crystal; space group; system; theory; remark; result
Mg in place of Hf at the 180° domain wall on (010) in polar orthorhombic (Pca21) HfO2; -; with the tetragonal pattern kept and the polar layers in register, charge -2, defect at (0, 0, 0) of the non-polar parent's cell, one defect per 53 Å² of wall, wall moving with oxygen staying in its cation tetrahedron; r2SCAN+rVV10; not checked against measurements; energy barrier for moving the defect-free domain wall over the same wall area 0.264 eV
Al7BN8; Cm; interstitial Ni, an ordered alloy; G0W0 from r2SCAN + r2SCAN relaxation energies; "a lower state may be missing; less sure for a partly filled d or f shell; the host's gap may be too narrow; not converged with the cell's size; not checked against measurements"; (+/0) charge transition level above the VBM 2.74 eV
SiO2 on Si0.5Ge0.5(001) strained to Si; -; "O atom (bonded to 2 Si at 1.60 to 1.70 Å with an angle of 132°; 3.4 Å from the defect's centre; 1.7 Å into the Si0.5Ge0.5 from the interface) at interstitial H (charge -1; 3.3 Å into the Si0.5Ge0.5 from the interface) in a stack"; r2SCAN ΔSCF on HSE06 geometries; "atoms' shifts narrowly missed their lab check; one small model of the interface; the alloy is an ordered stand-in"; O 1s core-level shift relative to the same atom in the defect-free structure -1.07 eV
In-Ga-Zn oxide (amorphous, 5:1:6 metal atomic ratio); -; "O atom (bonded to 4 In; 3.94 Å from the defect) at an O vacancy holding one H (charge -1; as H on metal; the missing O was bonded to 2 In and 2 Zn; nearest metals Zn at 1.8 Å, In at 1.9 Å, In at 1.9 Å, Zn at 2.5 Å and Zn at 3.1 Å)"; LAK on r2SCAN geometries; "such values missed their lab check; a learned potential made the glass; the structure isn't a minimum in HSE06; metals trap two of the electrons, and in HSE06 such forms are almost never as stable as charge +1; the sign means little, as η is near 1"; ¹⁷O C_Q 1.20 MHz
Os; P63/mmc; dissolved V; RPBE on r2SCAN geometries; the same calculation in r2SCAN missed its lab check on differences between solutes; Q_vac (equilibrium, from the most stable site) 6.01 eV
a single Re adatom on bare tetragonal W2N(001), of the β-Mo2N type; -; including any reaction with the surface; DFT (PBEsol); "the same calculation in r2SCAN+rVV10 missed its lab check; it reacts with the surface, and a lower structure may well be missing; the surface is metastable, as it has a lower form"; −E_ads, relative to the free atom (positive for stable adsorption) 7.80 eV
reaction Cu(hfac)(vtms)* → Cu(CF3C(O)CC(CF3)O)(vtms)* + H* on Cu(111); -; hfac: hexafluoroacetylacetonate, vtms: vinyltrimethylsilane, SiC5H12; harmonic transition-state theory on optB88-vdW//rev-vdW-DF2; the same calculation in rev-vdW-DF2 missed its lab check on barriers; "lg(k_fwd/s⁻¹) at 200 °C -11.0; lg(k_fwd/s⁻¹) at 300 °C -6.9; lg(k_fwd/s⁻¹) at 400 °C -4.0; log10 of the reverse rate constant in s⁻¹ at 300 °C, per site at unit coverages -2.0; log10 of the reactive sticking coefficient at 300 °C -11.0"
bixbyite In2O3; -; Zn–F defect pair (Zn_In–F_i), charge -1, spin 1/2, on the In site with 6 O at a mean 2.18 Å, about C1 symmetry, nucleus: In with 6 O at 2.15 to 2.24 Å, 4.51 Å from the atom with the most spin; DD-PBE0 on HSE06 geometries; the isotropic part lacks core polarization; "¹¹⁵In isotropic hyperfine constant -21.6 MHz; axial hyperfine parameter b for indium-115 (with A∥ = a + 2b) 1.52 MHz"
baddeleyite-type HfO2; -; Sn–Sn defect pair (Sn_Hf–Sn_Hf), q = -1, S = 1/2, approximately C1 symmetry; hybrid DFT (HSE06); this charge is never the stable one; "sum of Hf atomic spin populations 0.07 electrons; sum of O atomic spin populations 0.51 electrons; sum of Sn atomic spin populations 0.42 electrons"
3C-SiC; F-43m; Ga on Si's site, charge -1; PBEsol (partly with r2SCAN force constants) + T-matrix; "not checked against measurements; the defect's scattering is probably a little low; a charged defect's resonance can depend on the cell's size"; lowest resonant phonon-scattering frequency, sharp or broad, from the scattering phase shifts 5.8 THz
In-Ga-Zn oxide (amorphous, 2:1:3 metal atomic ratio); -; "Ga atom (bonded to 4 O; 3.67 Å from the defect) at an O vacancy holding one H (charge +1; as H on metal; the missing O was bonded to 2 In and 2 Zn; nearest metals Zn at 2.0 Å, In at 2.3 Å, In at 2.3 Å, Zn at 3.0 Å and Zn at 3.1 Å)"; DFT (r2SCAN); "not checked against measurements; a learned potential made the glass; without the cell's charged background, about 0.2 eV higher per unit of positive charge; with the core hole its sign may differ"; "initial-state chemical shift of the Ga 1s binding energy from its mean in the defect-free film -0.02 eV; Ga 1s binding energy shift in the initial-state approximation, relative to the same atom without the defect 0.08 eV"
Al2SiO5 in non-crystalline form; -; reaction Si-O + H2 → Si-H + H-O of one molecule with one Si-O bond, minimum from a search over such bonds; r2SCAN+rVV10; "barely checked against measurements; a learned potential made the glass; probably about 0.2 eV too low, to judge by coupled cluster on molecules; the search is unsure in glasses with a metal; the attacked bond doesn't fully break"; transition state energy ETS (referenced to the free gas and pristine glass) 1.42 eV